DFT results

With PET-OMat-S (machine-learned potential), we obtain for AsLiSe2 in #166 a softest optical mode frequency at q = 0 (negative if unstable) of -41.19 cm-1.

With PW91, we obtain for MoP (molybdenum monophosphide) in #194 (NiAs-type before relaxation) (remark: doubtful: it includes the strain energy of another functional's geometry) an energy relative to the P63/mmc phase of 31.14 meV/atom.

Calculations on Al2CoNb in #123 (in the ferromagnetic phase) with DFT-LDA yield a near-Fermi-level density of states (DOS, window half-width ≈ 0.4 eV) of 0.801 states/eV per atom and a largest single-site spin moment (m_max) of 0.000 μB.

With PET-OMat-S (machine-learned potential), we obtain for Mo3Ti in #225 an elastic constant C44 of 69.41 GPa, a maximum phonon frequency at Γ (simulation cell) of 280.9 cm-1, a Hill-averaged Poisson ratio of 0.377, a longitudinal sound velocity vl (polycrystalline) of 5.722 km/s, a transverse elastic wave velocity in the polycrystal of 2.539 km/s and a Debye temperature derived from elastic moduli of 340.7 K.

Calculations on FeNi in #69 (under uniaxial strain of +2% in the [100] direction) with DFT (PBEsol) yield a lattice parameter a of 5.016 Å, a b of 6.931 Å, a c-axis length of 10.02 Å, a density of 8.738 g/cm^3, a mean nearest-neighbor separation of 2.451 Å and a shortest bond length from Fe to its first coordination sphere of 2.442 Å. Experimentally, unstrained FeNi (tetrataenite, P4/mmm) has a density of 8.28 g/cm³.

Calculations on La2FeAlO6 in P4/mmm with r2SCAN meta-GGA yield a near-Fermi-level density of states (DOS, window half-width ≈ 0.2 eV) of 0.232 states/eV per atom and a spin polarisation near the Fermi level of -52.68 %.

Calculations on B2Al2P3As in Amm2 with PET-OMAD-S+D3(BJ) (machine-learned potential) yield an arithmetic mean of the Voigt and Reuss shear moduli of 56.74 GPa, a polycrystalline Young's modulus (Hill) of 145.4 GPa, a Hill-averaged Poisson ratio of 0.281, an estimated Vickers hardness (empirical correlation) of 8.568 GPa, a longitudinal sound velocity vl (polycrystalline) of 7.637 km/s and a transverse elastic wave velocity in the polycrystal of 4.215 km/s.

With PET-OMat-S (machine-learned potential), we obtain for HfO8TiW2 in #47 ((010)-plane biaxial strain: -0.8%) (remark: doubtful: it relaxed to a cell whose proportions differ from the given one's by over 8%) an atomic volume of 11.9 Å³/atom.

With PET-OMAD-S (machine-learned potential), we obtain for Al2AsGa3N4 in #160 an atomic volume of 13.2 Å³/atom.

Calculations on CdTe4Zn3 in #156 (under uniaxial strain of +0.5% in the [0001] direction) with Stillinger-Weber (force field) yield an atomic volume of 29.8 Å³/atom.

Calculations on TaTi in #65 ((001)-plane biaxial strain: +1%) with SevenNet-0 (machine-learned potential) (remark: without LO-TO splitting) yield a top zone-centre optical mode of 137 cm-1.

Calculations on Ga3In2N5 in #160 ((0001)-plane biaxial strain: +2%) with DFT (PBEsol) yield a lattice parameter a of 3.379 Å, a c-axis length of 40.56 Å, a density of 6.320 g/cm^3, a mean nearest-neighbor separation of 2.001 Å, a shortest bond length from In to its first coordination sphere of 2.112 Å and a maximum first-shell In–neighbour separation r_max of 2.173 Å.